Simulation summary

calcium nickel oxide Ca2Ni2O5 (P4/mmm), +2.4% (110) biaxial strain by PET-OMAD-S (machine-learned potential) -> atomic volume 11.3 Å³ per atom
LaAuZnBi2 intermetallic (P3m1) by hybrid DFT (HSE06) -> calculated Eg 0.00 eV
TiGeO4 (I-4) by PBEsol+DMFT -> largest lasting magnetic moment of any d shell in the paramagnetic regime 0.039 Bohr magnetons, largest equal-time local magnetic moment of any d shell 1.207 Bohr magnetons
Hf2ZrSiO8 (Cmm2), constrained to the Hf2TiSiO8 lattice by mBJ -> electron effective mass m* 1.20 mₑ